Computed values

With PBE, we obtain for B1 CrN (remark: not the ground state; doubtful) a net moment of 1.34 μB per atom.

Calculations on Sn₂InCuO₆ [#25] with PBE+U yield a net moment of 0.02 μB per atom.

Calculations on MoMnCS [#187] with PBE yield a net moment of 0.58 μB per atom.

With revPBE, we obtain for YGdO₂ [#160] (+2% biaxial strain in the (0001) plane) a net moment of 1.71 μB per atom.

With LDA (VWN), we obtain for GaMn₂B [#31] a net moment of 0.88 μB per atom.

Calculations on AlCo₄Ta [#164] (spins ferromagnetic) with r2SCAN yield a net moment of 1.01 μB per atom.

Calculations on a two-dimensional crystal of Fe₂PCl (+0.5% uniaxial strain along a shortest lattice vector) with PBE yield a net moment of 1.29 μB per atom.

With PBE, we obtain for Cr2TeO6 [P42/mnm] (+0.75% biaxial strain in the (001) plane) (remark: not the ground state) a net moment of 0.66 μB per atom.

With PBE, we obtain for VOF [#166] a net moment of 0.67 μB per atom.

Calculations on CoRh [#187] (+3% biaxial strain in the (0001) plane) with MS2 yield a net moment of 1.32 μB per atom.

With RPBE, we obtain for NiRhMnGe [#216] a net moment of 1.10 μB per atom.

Calculations on ReHf₃S₄Se₄ [#156] (at 4 GPa) with SCAN yield a net moment of 0.02 μB per atom.

With LAK, we obtain for TiFeBiPbO₆ [#44] (-1.5% biaxial strain in the (100) plane, other dimensions held) a net moment of 0.50 μB per atom.

Calculations on Co₃Pd₂ [#166] with PBE yield a net moment of 1.21 μB per atom.

With PBEsol, we obtain for CrSnS4 [Cmmm] a net moment of 0.35 μB per atom.

With PBE, we obtain for Ti7Cu3Al4 [P4mm] (-3% biaxial strain in the (001) plane, other dimensions held) a net moment of 0.00 μB per atom.